{"formula": "ordered Cd0.5Hg0.5Te", "sg": "No. 115", "xc": "LDA (VWN)", "remark": "doubtful: it includes the strain energy of another functional's geometry", "mixing enthalpy with respect to F-43m HgTe and F-43m CdTe [meV per atom]": 4.630}
{"formula": "ordered Cd0.25Hg0.75Te", "sg": "No. 215", "xc": "DFT (PBE)", "remark": "doubtful: it includes the strain energy of another functional's geometry", "mixing enthalpy with respect to F-43m HgTe and F-43m CdTe [meV per atom]": 3.257}
{"formula": "ordered Cd0.75Hg0.25Te", "sg": "No. 215", "xc": "revTPSS", "mixing enthalpy with respect to F-43m HgTe and F-43m CdTe [meV per atom]": 3.236}